Compound  Symmetry  Case  Method  Remark  Result
Pb2Al3  Immm, No. 71  -  PBEsol  -  density of states within about 0.2 eV of the Fermi energy 0.431 states/eV per atom
SrNbO2S  P4/mmm  -  PBE  -  density of states within about 0.2 eV of the Fermi energy 0.259 states/eV per atom; GH 63.57 GPa; polycrystalline Young's modulus (Hill) 163.2 GPa; elastic tensor component C11 301.5 GPa; elastic tensor component C12 110.1 GPa; elastic tensor component C13 40.64 GPa
Na5PF2  P4/mmm, No. 123  at p = 6 GPa  r2SCAN+D3(BJ)  doubtful  density of states within about 0.2 eV of the Fermi energy 0.066 states/eV per atom
TiW  Cmmm  -  LDA  -  density of states within about 0.2 eV of the Fermi energy 1.421 states/eV per atom; mean Fermi velocity ⟨vF⟩ 4.015 10⁵ m/s
BiRuO3  R3c  at 5 GPa  WC  -  density of states within about 0.2 eV of the Fermi energy 0.560 states/eV per atom
VWCAs  R3m, No. 160  -  RPBE  -  density of states within about 0.2 eV of the Fermi energy 0.606 states/eV per atom; mean Fermi velocity ⟨vF⟩ 3.020 10⁵ m/s
rutile-type WO2  -  -  PBE  doubtful  density of states within about 0.2 eV of the Fermi energy 0.311 states/eV per atom
TaCoNiSi2  I-4m2, No. 119  in the HfCoNiSi2 lattice  PBE  -  density of states within about 0.2 eV of the Fermi energy 0.504 states/eV per atom; near-EF spin polarization -13.11 %; largest local magnetic moment (spin contribution) 0.680 Bohr magnetons